Calculations on interstitial hydrogen in low-density amorphous InGaZnO<sub>4</sub> (5.24 g/cm³) (-1 charge, hydroxyl H on an O linked to In at 2.22, 2.23, 2.41 Å, next O at 2.15 Å from H) with r2SCAN (remark: a learned potential made the glass; this method's wavenumbers just missed their lab check) yield an O-H stretching mode frequency (harmonic) of 3635 1/cm, an O–H bond length of 0.972 angstrom and a H Bader charge of 0.58 e.

Calculations on CH<sub>3</sub>C(N)NC(CH<sub>2</sub>)CH<sub>2</sub>O* → CH<sub>3</sub>C(N)NC(CH<sub>2</sub>)CH<sub>2</sub>* + O* on Cu(111) with harmonic transition-state theory on rev-vdW-DF2 (remark: this method missed its lab check on barriers) yield a log10 of the rate constant of the forward reaction in s⁻¹ at 200 °C of 2.9, a log10 of the rate constant of the forward reaction in s⁻¹ at 300 °C of 4.6, a log10 of the rate constant of the forward reaction in s⁻¹ at 400 °C of 5.8 and a 300 °C reverse rate constant per site at unit coverages, log10(k/s⁻¹) of 6.6.

With scalar-relativistic r²SCAN, we obtain for a pair of neutral K and Br atoms in vacuum (most stable electronic state found, E = 0 for the dissociated atoms) (remark: not checked against measurements) an energy relative to the separated atoms at R = 1.8 Å of 5.170 eV, an energy relative to the separated atoms at R = 2 Å of 0.397 eV, an energy relative to the separated atoms at R = 2.2 Å of -2.143 eV and an energy relative to the separated atoms at R = 2.4 Å of -3.395 eV.

Calculations on a neutral Ga atom on Al's site in bare AlN(0001) with a (2×2) Al adatom reconstruction (calculated in a cell of 1.00 square nanometers) with r²SCAN+rVV10 (remark: this method missed its lab check) yield a segregation energy from the fifth atomic layer to an adatom's place (negative if favourable) of -2.46 eV, a segregation energy from the fifth atomic layer to the top atomic layer (a site that bears an adatom) (negative if favourable) of -0.84 eV, a segregation energy from the fifth atomic layer to the top atomic layer (a threefold site) (negative if favourable) of -0.32 eV and a segregation energy from the fifth atomic layer to the third atomic layer (negative if favourable) of -0.01 eV.

Calculations on wurtzite-structure GaN containing 4.17 at.% beryllium and 4.17 at.% tin relative to total cations (0 GPa, Ga<sub>44</sub>Be<sub>2</sub>Sn<sub>2</sub>N<sub>48</sub> quasirandom supercell, single configuration) with r²SCAN+rVV10 yield a V/N<sub>cation</sub> of 22.59 Å³, a lattice parameter ratio c/a of 1.628 and an average internal parameter u of 0.3768.

With r²SCAN+rVV10, we obtain for the removal of one surface atom as SiF4(g) on HF-dosed SiO<sub>2</sub> (0001) surface (α-quartz, initially 9.7 geminal Si-OH per nm²) after adsorption of 2.8 HF per nm² (simulation cell with a 1.44 nm² cross-section parallel to the surface) (remark: not checked against measurements; an upper bound) a lowest-energy removal cost among the sites examined, any ligands taken off the surface of 13.64 eV.

Calculations on an isolated pair of neutral Ti and Ta atoms (lowest electronic state found, relative to the separate atoms) with scalar-relativistic r²SCAN (remark: not checked against measurements; r2SCAN's free Ti atom has a configuration that isn't the lowest in CCSD(T); lacks spin-orbit coupling, which matters here) yield an energy relative to the separated atoms at R = 1 Å of 126.9 eV, an energy relative to the separated atoms at R = 1.1 Å of 76.88 eV, an energy relative to the separated atoms at R = 1.2 Å of 45.83 eV, an energy relative to the separated atoms at R = 1.3 Å of 26.36 eV, an energy relative to the separated atoms at R = 1.4 Å of 14.26 eV and an energy relative to the separated atoms at R = 1.5 Å of 6.873 eV.

With r2SCAN, we obtain for Vac<sub>Ti</sub> in anatase titania (space group I4<sub>1</sub>/amd) (global-minimum configuration found for each charge state) (remark: a doubtful state; the supercell may bias an open shell's anisotropy; not checked against measurements) a lowest principal elastic dipole moment at charge 0 (positive sign: defect expands the lattice) of 5.3 eV, a median of the three elastic dipole tensor eigenvalues for the defect with charge 0 (positive when the crystal tends to expand) of 7.4 eV and a largest principal value of the elastic dipole tensor in charge state 0 (positive for lattice expansion) of 8.8 eV.

With r²SCAN+rVV10, we obtain for a single Nb adatom on monolayer WSe2 (unreacted with the surface) (remark: this method missed its lab check) an energy required to remove the adatom from the surface to vacuum as a free atom of 1.68 eV.

With transition-state theory on ωB97M-V//r²SCAN+rVV10, we obtain for the reaction [C4H10O3Si]H* + MoO2Cl2 → [C4H10O3Si]MoO2Cl* + HCl at a full inhibitor layer of butyltrihydroxysilane (bound by Si(nBu)(OH)3 + OH* → SiC4H11O3* + H2O; 3.6 per nm²), less one molecule per cell, on amorphous Al2O3 with 7.2 OH per nm² (1.11 nm² cell, gas at 10 Pa) (remark: not checked against measurements; an unconfirmed saddle; one patch of a glass that a learned potential made; the reference layer relaxed to a lower form; the separated products may be too high; the slab has a lower form; with estimated vibrations) a log10 of the net rate per site in s⁻¹ at 250 °C, ignoring competing reactions of -1.6, a log10 of the net rate per site in s⁻¹ at 400 °C, ignoring competing reactions of -1.3 and a log10 of the net rate per site in s⁻¹ at 550 °C, ignoring competing reactions of -1.1.

With HSE06, we obtain for interstitial Cr in diamond cubic Si (space group Fd-3m) (charge +1, spin 5/2, about Td symmetry, nucleus: Si with 4 Si at 2.35 to 2.36 Å, 4.53 Å from the atom with the most spin, mean of 12 alike) (remark: the isotropic part lacks core polarization) a ²⁹Si isotropic hyperfine coupling constant of -2.18 MHz and a ²⁹Si dipolar hyperfine coupling T (A∥ = a<sub>iso</sub> + 2T) of -0.20 MHz.

With harmonic transition-state theory on rev-vdW-DF2, we obtain for the reaction Ni(tmeda)Cl2* → Ni(CH3N(CH3)CH2CHN(CH3)CH3)Cl2* + H* on Si-terminated NiSi2(111) (tmeda: tetramethylethylenediamine) (remark: this method missed its lab check on barriers; a much lower path may exist; it probably has a faster way to split) a log10 of the rate constant of the forward reaction in s⁻¹ at 200 °C of -13.2, a log10 of the rate constant of the forward reaction in s⁻¹ at 300 °C of -8.5, a log10 of the rate constant of the forward reaction in s⁻¹ at 400 °C of -5.2, a 300 °C reverse rate constant per site at unit coverages, log10(k/s⁻¹) of -2.5 and a log10 of the reaction probability per gas-surface collision at 300 °C of -11.8.

With transition-state theory with Eckart tunneling on PBE0-D3(BJ)//ωB97X-D3(BJ), we obtain for the Zn(CH<sub>3</sub>CH)(C<sub>2</sub>H<sub>5</sub>) + CH<sub>4</sub> abstraction channel of the gas-phase Zn(C<sub>2</sub>H<sub>5</sub>)<sub>2</sub> + CH<sub>3</sub> reaction a log10 k<sub>HPL</sub> at 100 °C (k in cm³/molecule/s) of -16.0, a log10 k<sub>HPL</sub> at 200 °C (k in cm³/molecule/s) of -15.4, a log10 k<sub>HPL</sub> at 300 °C (k in cm³/molecule/s) of -14.9 and a log10 k<sub>HPL</sub> at 400 °C (k in cm³/molecule/s) of -14.6.

With r²SCAN + Landauer transport, we obtain for the (11-23)[1-100] symmetric tilt grain boundary in hcp Hf (remark: this method missed its lab check) a specific resistance of 3.80 fΩ m², a mean reflection coefficient for electrons of 67.4 % and a Landauer conductance per unit area of 0.1774 ×10¹⁵ S/m².

With r2SCAN, we obtain for the (C<sub>S</sub> + C<sub>S</sub>) complex in molybdenite (molybdenum(IV) sulfide) (space group P6<sub>3</sub>/mmc) (2H polytype, at the measured lattice, charge -2, atom: S with 3 Mo at 2.39 to 2.42 Å, 3.2 Å from the defect) a ground-state q<sub>Bader</sub>(S) of -0.68 e and a change in S Bader charge relative to the perfect crystal of -0.05 e.

Calculations on O at the coincidence interface of Ru(0001) with N-terminated TiN(111) (most stable interstitial site, one solute atom per 1.01 nm², matched at 16:13 surface cells, rotated by 13.9°, TiN strained by 0.3% and 0.3%) with r2SCAN (remark: not checked against measurements; an idealized interface, with no sites tried inside the TiN) yield an E<sub>seg</sub> vs. interstitial solute in bulk Ru (E<sub>seg</sub> < 0: segregation favored) of -0.93 eV.